Calculated properties

We ran G0W0@ωB97X-D3(BJ)//ωB97X-D3(BJ) on gaseous ZrCl3(OPh) (name: trichloro(phenoxo)zirconium) (remark: not checked against measurements) and found that its binding energy of occupied level 13 (counted from the highest, with levels of like energy grouped) is 14.7 eV, its binding energy of occupied level 14 (counted from the highest, with levels of like energy grouped) is 15.0 eV, its binding energy of occupied level 15 (counted from the highest, with levels of like energy grouped) is 15.4 eV, its binding energy of occupied level 16 (counted from the highest, with levels of like energy grouped) is 16.1 eV, its binding energy of occupied level 17 (counted from the highest, with levels of like energy grouped) is 16.7 eV and its binding energy of occupied level 18 (counted from the highest, with levels of like energy grouped) is 17.9 eV.

When the gas-phase protolysis Rh(acac)(cod) + (CH3)2NNH2 → Rh(CH3N(CH3)NH)(cod) + Hacac (Hacac: acetylacetone (enol), acac: acetylacetonate, cod: 1,5-cyclooctadiene) is calculated with PW6B95-D3(BJ)//ωB97X-D3(BJ) (remark: the same calculation in ωB97M-V missed its lab check on activation energies; the saddle lies below the separated products), the activation enthalpy at 298 K (from separated reactants, singlet path) is 79.0 kJ/mol.

We ran rev-vdW-DF2//r2SCAN+rVV10 on initially bare NiSi(010), in the setting Pnma, whose b is the shortest axis, after adsorbing 7.1 O per nm² (1.13 nm² cell) (remark: a rebuilt layer, which a real surface needn't reach; the starting surface has a lower form) and found that its work function is 5.57 eV and its change in work function from the unmodified surface is 0.70 eV.

We ran HSE06 on r2SCAN+rVV10 geometries on Hf0.5Zr0.5O2 + 18.8 at.% Eu (cation basis), orthorhombic Pbca, antipolar, with 4.69% of O sites empty to balance the dopant charge (zero external stress, random alloy modelled by one Hf13Zr13Eu6O61 SQS) (remark: not checked against measurements; the polar phase is strongly distorted; a more distorted form of the stress-free polar phase is lower; the antipolar phase is strongly distorted; a more distorted form of the stress-free antipolar phase is lower) and found that its energy relative to the polar Pca21 phase is -15.4 meV per formula unit.

We ran r2SCAN+rVV10 on Sr-doped polar orthorhombic Hf0.5Zr0.5O2 (Pca2₁) with Sr on 6.25% of cation sites and charge-compensating vacancies on 3.12% of O sites (biaxially strained (0%) (111) film, single Hf15Zr15Sr2O62 SQS, coherent polarization reversal, O-crossing path through Pbcm (cation planes traversed)) (remark: this method missed its lab check; real films switch at far lower fields) and found that its intrinsic coercive field from the path's steepest slope (forward) is 17.8 MV/cm and its intrinsic coercive field from the path's steepest slope (backward) is 17.0 MV/cm.

When interstitial O near the interface of GeO2 on Ge(001) (5.2 Å into the amorphous GeO2 from interface 1, bonded to 1 Ge + 1 O at charge 0, bonded to 2 Ge at charge -2, Fermi level at the VBM of Ge, against O2 molecules) is calculated with HISS (remark: one site in one model; the defect moves or rebonds away from this site; its depth differs with its charge; not checked against measurements), the formation energy (charge -2) is 2.07 eV.

We ran r2SCAN on the O–O complex (O_i–O_i) in beta-trisilicon tetranitride (net magnetization 0 μB (q = 0), 1 μB (q = -1), metastable geometry for q = -1) (remark: this method missed its lab check) and found that its transition level above valence band (0/-1) is 1.54 eV and its transition level below conduction band (0/-1) is 3.45 eV.

We ran r2SCAN on F hopping between interstitial positions in Ti2AlC in P6_3/mmc, No. 194 (highest saddle on the three-dimensional diffusion path, nearest neighbours of F: 6 Ti, host C displaced from lattice positions) and found that its vibrational energy ħω of F in the fixed host (lowest of three modes) is 32 meV, its vibrational energy ħω of F in the fixed host (middle of three modes) is 41 meV and its vibrational energy ħω of F in the fixed host (highest of three modes) is 45 meV.

When a Hf-on-Ga substitution (HfGa) in gallium monophosphide (GaP) (charge 0, spin 1/2, about D2 symmetry, nucleus: Hf with 4 P at 2.49 Å, part of the defect and with the most spin) is calculated with DD-PBE0 on HSE06 geometries, the net spin on the atom (in its Voronoi cell) is 0.524 electrons.

We ran r2SCAN + harmonic transition-state theory on H migration by the interstitial mechanism in TaSi2 in P6222 (no tunneling, in the slowest direction, within the (001) plane) (remark: not checked against measurements) and found that its log10 of the diffusivity in m²/s (100 °C) is -12.9, its log10 of the diffusivity in m²/s (400 °C) is -10.0, its log10 of the diffusivity in m²/s (800 °C) is -8.7, its activation energy of diffusion (Arrhenius slope at 400 °C) is 0.47 eV and its log10 of the diffusion prefactor D0 in m²/s (400 °C) is -6.5.

When a Si dangling bond (backed by three O) near the interface of SiO2 on Si(001) under 1.5% biaxial compression (3.6 Å into the amorphous SiO2 from interface 2, total charge 0, reaction: Si• + H2 → Si-H + H) is calculated with HSE06 (remark: one path at one site in one model; an end point may not be fully relaxed; this method missed its lab check), the forward barrier is 0.46 eV, the reverse barrier is 0.17 eV and the reaction energy (final less initial state) is 0.30 eV.

When a parallel bilayer of CdI2-type ZnBr2 midway between AbC AbC and AbC BcA stacking (stacking notation starts at the bottom, capitals mark anions) is calculated with rev-vdW-DF2 (remark: not checked against measurements; sensitive to the choice of valence shells), the energy relative to AbC AbC stacking is 12.24 meV per unit cell and the interlayer spacing between the facing atomic planes is 3.363 Å.